First-principles data

Task: estimate the LAK on r²SCAN geometries result for Mn-doped GaN (P63mc, 2.78% of Ga sites substituted, 1.2×10²¹ cm⁻³) (periodically repeated neutral impurity with 3m point symmetry, at the pure host's r2SCAN lattice constants, SOC not included) (remark: not checked against measurements; one dopant per cell can't show mixed charge states).
Answer: number of free carriers each dopant contributes to the host bands 0.00

Q: What does r²SCAN+rVV10 give for the band of the bend of OH bonded to Si (the highest in wavenumber of 3 such; one mode per cell) at the reacting site before the step Mg-O-H* + HfCl4 → Mg-O-HfCl3* + HCl (earlier: MgCp2 binds at O-H and loses Cp as CpH, then H2O replaces the grafted group's Cp with OH, releasing CpH) on hydroxylated α-cristobalite SiO2(101) (single silanols, 4.9 OH/nm²) (slab model with a cell area of 1.6 nm²) (remark: other bonds also changed, which the equation doesn't show)?
A: The fraction of the band's vibrational character from the assigned motion is 70 %.